First-principles data

1. Ti3Te2Se2 [C2/m]: HSE06 hybrid DFT calculated band gap 0.00 eV
2. Ag2AlSbS4 [P1]: HSE06 hybrid DFT calculated band gap 1.84 eV